DFT results

r²SCAN+rVV10 on r²SCAN geometries predicts that one impact of a neutral 50 eV Ne atom on fluorinated monoclinic HfO2(-111) surface with 18.3 F atoms per nm² (incident along the normal, aimed at a point 0.1 Å from the highest Hf atom, on a line that passes 0.54 Å from F 1.8 Å above the top and 0.10 Å from Hf at the top, slab at 0 K, at the moment of the greatest force on the projectile) (remark: not checked against measurements; one trajectory, not a mean) has a potential energy relative to the slab at rest and the projectile at infinity of 19.75 eV. r²SCAN predicts that one impact of a neutral 25 eV Xe atom on 1L-WSe2 (incident along the normal, aimed at a point 0.1 Å from the highest W atom, on a line that passes 1.84 Å from Se at the top and 1.87 Å from Se at the top, slab at 0 K, at the moment of the greatest force on the projectile) (remark: not checked against measurements; one trajectory, not a mean) has a potential energy relative to the slab at rest and the projectile at infinity of 14.75 eV. r²SCAN gives one impact of a neutral 25 eV Ar atom on initially bare TiN(100), after 5.6 exchanges per nm² of N for O (incident along the normal, aimed at a point 0.1 Å from the highest Ti atom, on a line that passes 0.10 Å from Ti 0.2 Å below the top and 1.94 Å from N at the top, slab at 0 K, at the moment of the greatest force on the projectile) (remark: not checked against measurements; one trajectory, not a mean) a potential energy relative to the slab at rest and the projectile at infinity of 15.47 eV. PBEsol on r²SCAN geometries gives one impact of a neutral 25 eV Xe atom on restructured form of amorphous SiO2 with F (incident along the normal, aimed at a point 0.1 Å from the highest Si atom, on a line that passes 0.89 Å from F 0.8 Å above the top and 0.10 Å from Si 0.4 Å below the top, slab at 0 K, at the moment of the greatest force on the projectile) (remark: not checked against measurements; one trajectory, not a mean; a learned potential made the glass) a potential energy relative to the slab at rest and the projectile at infinity of 10.14 eV. r²SCAN predicts that one impact of a neutral 50 eV Ne atom on bare Si(100), with buckled dimers (p(2×2)) (incident along the normal, on a line that passes 1.79 Å from Si at the top and 0.84 Å from Si 1.4 Å below the top, slab at 0 K, at the moment of the greatest force on the projectile) (remark: not checked against measurements; one trajectory, not a mean) has a potential energy relative to the slab at rest and the projectile at infinity of 14.59 eV. r²SCAN predicts that one impact of a neutral 25 eV H atom on clean β-Si3N4 (0001) surface after reconstruction (incident along the normal, aimed at a point 0.1 Å from the highest Si atom, on a line that passes 0.10 Å from Si 0.6 Å below the top and 1.66 Å from N at the top, slab at 0 K, at the moment of the greatest force on the projectile) (remark: not checked against measurements; the pseudopotentials make the closest collision's repulsion too low; one trajectory, not a mean) has a potential energy relative to the slab at rest and the projectile at infinity of 23.92 eV.